Calculated properties

Zn4SnGeO8 (C2/m), neutral Ge-on-Zn antisite (4-fold site), 28-atom cell, from the pure elements by DFT (PBEsol) => energy of formation 2.0 eV
Ga6P5As (P-4m2), P-site Se (site 3 of 3), 1-in-20 replacement by HSE06 hybrid DFT => theoretical largest Eg near the Fermi energy 1.775 eV, theoretical HOMO-LUMO gap 0.000 eV
MgZn7O8 (C2), neutral Zn vacancy (site 4 of 4), 32-atom cell, from the pure elements by DFT (PBEsol) => energy of formation 5.7 eV
RbTiSe2, thin (001)-oriented layer, thickness: approx. 8 Å, indexing: ordered cell by DFT-LDA => conduction band minimum below the vacuum level 3.9 eV
Fe3CoSi4 (R3), neutral Si-on-Co antisite defect, 32-atom supercell by AM05 => density of states within about 0.4 eV of the Fermi energy 0.663 states/eV per atom, spin polarization near EF -11.10 %, total magnetization of the cell 3.784 Bohr magnetons, maximum site-projected spin moment 0.459 Bohr magnetons
Fe3CoNi (P4mm) by SevenNet-0 (machine-learned potential) => bulk modulus B 152 GPa
ordered PbS0.5Se0.25Te0.25 (Pm), neutral Pb vacancy (next to 1 S, 4 Se and 1 Te), 32-atom supercell by rVV10 => theoretical largest Eg near the Fermi energy 0.528 eV, theoretical HOMO-LUMO gap 0.000 eV
Ca3ZrTa3N8 (R-3m) by r²SCAN+SOC => density of states within about 0.4 eV of the Fermi energy 0.150 states/eV per atom
Ti3Cr2C2N3 (R-3m), neutral Cr vacancy, 40-atom cell by HSE06 hybrid DFT => total magnetization of the cell 18.22 Bohr magnetons, maximum site-projected spin moment 2.546 Bohr magnetons
SrAlSiN3 (P21), neutral Al-on-Sr antisite defect, 48-atom supercell, elemental reference states by r2SCAN meta-GGA => energy of formation 2.5 eV
LaMnRuC2 (I-4m2) by r2SCAN meta-GGA => density of states within about 0.4 eV of the Fermi energy 0.435 states/eV per atom, spin polarization near EF -21.18 %, maximum site-projected spin moment 2.706 Bohr magnetons
ZrNbN (100) (P4/nmm), 6.6 Å thick film by HSE06 hybrid DFT (remark: doubtful: it includes the strain energy of another functional's geometry) => surface energy per unit area 2.5 J/m2
CoPd2PtSe6 (R-3) by r2SCAN meta-GGA => theoretical E_gap 0.0 eV
Mg3HfTi2N6 (C2/m) by DSH => theoretical largest Eg near the Fermi energy 1.765 eV, theoretical HOMO-LUMO gap 1.765 eV
Mg2Rh (110) (I4/mmm), 8.9 Å thick film by r2SCAN meta-GGA => mean nearest-neighbor separation 2.631 angstrom, geometric slab thickness excluding atomic radii 6.804 angstrom, minimum nearest-neighbour distance 2.587 angstrom
Au3Ag (Cmmm) by HSEsol (remark: doubtful) => density of states within about 0.4 eV of the Fermi energy 0.221 states/eV per atom